Relaxed structures from a DFT study of the gas-phase protolysis SiF(OH)3 + H2O → Si(OH)4 + HF

They can include metastable forms and fragments. Learned potentials proposed many of the starting structures.

The reactants' complex (1 F, 5 H, 4 O and 1 Si atoms, singlet), relaxed in ωB97X-D3(BJ):
11
pbc="F F F"
O 0.928 0.251 -0.741
H 1.36 0.508 -1.561
Si -0.699 -0.023 -0.801
O -1.161 -0.472 0.675
H -0.552 -0.24 1.404
O -1.124 -1.114 -1.929
H -1.122 -2.038 -1.663
F -1.382 1.331 -1.283
O 1.086 0.278 2.117
H 1.451 0.394 1.224
H 1.214 1.126 2.559
